Simulation summary

Co(0001) with adsorbed CCHCCHCO / rev-vdW-DF2 / shortest bond from adsorbate C to surface Co 1.84 Å / shortest bond from adsorbate O to surface Co 1.97 Å / longest C-C bond length within the adsorbate 1.44 Å / C-H bond length within the adsorbate 1.10 Å / C-O bond length within the adsorbate 1.30 Å
CH3N(CH2)CH2CH2N(CH3)CH3 adsorbed on Al/Co-terminated CoAl(110) / rev-vdW-DF2 / shortest bond from adsorbate C to surface Co 2.06 Å / shortest bond from adsorbate C to surface Al 2.40 Å / shortest bond from adsorbate H to surface Co 1.73 Å / shortest bond from adsorbate N to surface Al 2.09 Å / longest C-H bond length within the adsorbate 1.18 Å / longest C-N bond length within the adsorbate 1.52 Å
HiPr-amd adsorbed on Co/Si-terminated CoSi(100), HiPr-amd: N,N'-diisopropylacetamidine / rev-vdW-DF2 / shortest bond from adsorbate C to surface Co 2.03 Å / shortest bond from adsorbate N to surface Si 1.75 Å / shortest bond from adsorbate N to surface Co 2.02 Å / longest C-C bond length within the adsorbate 1.53 Å / longest C-N bond length within the adsorbate 1.49 Å